SCAN predicts that tetragonal PbSnSeTe (No. 123) (-1.5% biaxial strain in the (001) plane) has a volume of 30 A^3/atom.